## bare C54-TiSi2(001), reaction AcOH → OAc* + H* (by O-H scission, with further changes of bonds; AcOH = acetic acid), 1.57 nm² cell, gas at 10 Pa
transition-state theory on r²SCAN+rVV10 results
remark: this method missed its lab check on sticking probabilities; assumes that the H is carried off; includes a rearrangement of the surface; other bonds change too; the slab has a lower form
log10 of the site-normalised net rate (s⁻¹) at 150 °C, parallel reactions not considered: 4.2
log10 of the site-normalised net rate (s⁻¹) at 250 °C, parallel reactions not considered: 4.5
log10 of the site-normalised net rate (s⁻¹) at 350 °C, parallel reactions not considered: 4.4
log10 of the site-normalised net rate (s⁻¹) at 450 °C, parallel reactions not considered: 4.4

## Y in place of Hf at the 180° domain wall on (010) in polar orthorhombic (Pca21) HfO2, with the tetragonal pattern kept and the polar layers in register, charge -1, defect at (0, 0, 0) of the non-polar parent's cell, one defect per 53 Å² of wall, wall moving with oxygen staying in its cation tetrahedron
PBEsol on r²SCAN+rVV10 geometries results
remark: not checked against measurements; a well on the path isn't counted; uncorrected for its images' field, which can attract the wall
largest overall uphill energy for the domain wall to get past the defect, easier of the two directions: 0.401 eV
overall barrier to wall passage through the defect, higher-barrier direction: 0.426 eV

## CHCC* dissociation into CHC* and C* on the Si-terminated PtSi(011) surface (lattice parameters b < a < c)
optB88-vdW//rev-vdW-DF2 results
remark: not checked against measurements
energy of reaction with all species adsorbed separately: 1.39 eV

## an isolated pair of neutral Al and Y atoms, lowest electronic state found, head-on collision, by centre-of-mass energy
scalar-relativistic PBE0 results
remark: not checked against measurements
internuclear separation at closest approach for E = 1000 eV: 0.507 Å
internuclear separation at closest approach for E = 3000 eV: 0.3318 Å

## process RuCl(OH)(g) + e⁻ → Ru(OH)(g) + Cl⁺(g) + 2e⁻
PBE0-D3(BJ)//ωB97X-D3(BJ) results
remark: not checked against measurements
thermochemical onset at 0 K: 17.22 eV

## single Cu atom adsorbed on clean WC(0001) with W as the outermost layer
RPBE results
remark: the same calculation in r2SCAN+rVV10 missed its lab check on metal adatoms
adsorption energy relative to the free atom (negative = bound): -2.906 eV

## β-Si3N4(0001) with 6.0 NH2 and 6.0 NH per nm², reaction N-H* + SiPh(OMe)3 → N-SiPh(OMe)2* + MeOH (first ligand exchange), 1.50 nm² cell
RPBE//r²SCAN+rVV10 results
remark: not checked against measurements
adsorption energy of the reactant before it reacts (negative values mean binding): 0.30 eV
E$_{rxn}$ (separated products vs. separated reactants): 0.62 eV
ΔE$_{rxn}$ from the separated reactants to the separated products, at the most favourable site found: 0.69 eV
reaction energy from separated reactants to adsorbed products, before desorption: 0.67 eV
product desorption energy: -0.05 eV

## α-quartz SiO2 in P3221, As on Si's site next to P on Si's site, charge -1, spin 1/2, about C1 symmetry, nucleus: P with 4 O at 1.45 to 1.57 Å, part of the defect, 3.87 Å from the atom with the most spin
DD-PBE0 on HSE06 geometries results
remark: this charge is never the stable one; the isotropic part lacks core polarization
isotropic ³¹P hyperfine coupling constant: 18.4 MHz
³¹P anisotropic hyperfine coupling constant b (A∥ = a + 2b): 2.04 MHz